When Mo₂NiO₆ (Pbcn, orthorhombic) is calculated with DFT-HSE06, the largest atomic moment is 1.69 μB and the magnetisation is 0.00 T.